Calculated properties

| Crystal | Symmetry | Case | Method | Remark | Result |
|---|---|---|---|---|---|
| diamond cubic Si | Fd-3m, cubic | substitutional indium atom, in the q = -1 charge state | DFT-HSE06 | - | onsite force constant Φii of the indium atom along any direction 11.2 eV/Å² |
| 4H-SiC | P63mc | In on C's site, 4H polytype, hexagonal (h) C site, charge +1, 2 unpaired electrons | DFT-PBEsol | its small supercell probably lowers the symmetry; from a small supercell, whose images affect the defect strongly; sensitive to a small gap between the defect's levels | on-site IFC of In (softest axis) 15.0 eV/Å²; intermediate principal on-site spring constant k_mid of indium 15.4 eV/Å²; on-site force constant of In along the stiffest direction 21.6 eV/Å² |
| zinc-blende GeSi | F-43m, cubic | indium dopant on a silicon site, ordered host, defect in charge state -1 | DFT-r2SCAN | - | onsite force constant Φii of the indium atom along any direction 10.8 eV/Å² |
| zinc-blende AlAs | - | indium dopant on an aluminum site, neutral charge state | DFT-HSE06 | - | onsite force constant Φii of the indium atom along any direction 9.5 eV/Å² |
| zinc-blende AlSb | - | indium dopant on an aluminum site, neutral charge state | DFT-PBEsol | its small supercell probably lowers the symmetry | on-site IFC of In (softest axis) 7.4 eV/Å²; intermediate principal on-site spring constant k_mid of indium 7.4 eV/Å²; on-site force constant of In along the stiffest direction 7.5 eV/Å² |
| monoclinic ZrO2 | - | indium dopant on a zirconium site, in the q = -1 charge state | DFT-HSE06 | - | on-site IFC of In (softest axis) 14.0 eV/Å²; intermediate principal on-site spring constant k_mid of indium 17.2 eV/Å²; on-site force constant of In along the stiffest direction 18.6 eV/Å² |
| beta-Ga2O3 | - | indium dopant on a gallium site, uncharged, at the octahedral gallium position | DFT-r2SCAN | - | on-site IFC of In (softest axis) 15.2 eV/Å²; intermediate principal on-site spring constant k_mid of indium 22.2 eV/Å²; on-site force constant of In along the stiffest direction 25.0 eV/Å² |
| bixbyite In2O3 | Ia-3 | C2-symmetric In site | DFT-r2SCAN | - | on-site IFC of In (softest axis) 12.9 eV/Å²; intermediate principal on-site spring constant k_mid of indium 16.6 eV/Å²; on-site force constant of In along the stiffest direction 19.3 eV/Å² |
| zinc-blende InAs | F-43m | - | DFT-HSE06 | - | onsite force constant Φii of the indium atom along any direction 8.4 eV/Å² |
| beta-Si3N4 | P63/m, hexagonal | indium dopant on a silicon site, in the q = -1 charge state | DFT-PBEsol | its small supercell probably lowers the symmetry | on-site IFC of In (softest axis) 19.5 eV/Å²; intermediate principal on-site spring constant k_mid of indium 23.3 eV/Å²; on-site force constant of In along the stiffest direction 27.9 eV/Å² |